Simulation summary

Formula  Case  Theory  Remark  Result
SiCl3 adsorbed on Si-terminated Mo3Si(110) precovered with 8.9 O per nm²  1.35 nm² cell  rev-vdW-DF2  the layer has a lower arrangement that the search missed  shortest Si_ads–Si_surf distance 2.38 Å; longest chlorine-silicon bond length in the adsorbate 2.08 Å
SiI3OCH3 adsorbed on Si-terminated HfSi(210) (axes b < c < a)  -  rev-vdW-DF2  an adsorbate has partly split; some starts fell apart, so it may be short-lived  shortest Si_ads–Si_surf distance 2.78 Å; minimum adsorbate–surface I–Hf distance 2.84 Å; length of the C–H bond in the adsorbed state 1.10 Å; length of the C–O bond in the adsorbed state 1.43 Å; length of the O–Si bond in the adsorbed state 1.65 Å; longest silicon-iodine bond length in the adsorbate 3.12 Å
cyclo[CH(SiH)CHCHCHCH](ads) on Ti5Si3(0001), Si/Ti-terminated  -  rev-vdW-DF2  the program warned about an electronic state; some starts fell apart, so it may be short-lived  shortest Si_ads–Si_surf distance 2.35 Å; minimum adsorbate–surface Si–Ti distance 2.53 Å; minimum adsorbate–surface H–Ti distance 1.97 Å; minimum adsorbate–surface C–Ti distance 2.13 Å; length of the Si–H bond in the adsorbed state 1.63 Å; length of the Si–C bond in the adsorbed state 1.98 Å
SiH3SiH2 on the Si-terminated (112) surface of tetragonal WSi2 bearing 4.0 N(CH3)2 species per nm²  simulation cell of 1.24 nm² in the surface plane  rev-vdW-DF2  -  shortest Si_ads–Si_surf distance 2.39 Å; longest silicon-hydrogen bond length in the adsorbate 1.50 Å; adsorbate Si–Si bond length 2.36 Å
SiH3SiH2SiH2 adsorbed on Si-terminated tetragonal MoSi2(112) precovered with 3.6 (Cp) per nm²  1.65 nm² cell  rev-vdW-DF2  the layer rearranges into a higher form than its reference, and a lower one may exist; the search may have missed a lower arrangement of the layer  shortest Si_ads–Si_surf distance 2.40 Å; longest silicon-hydrogen bond length in the adsorbate 1.50 Å; maximum Si-Si bond length within the adsorbate 2.38 Å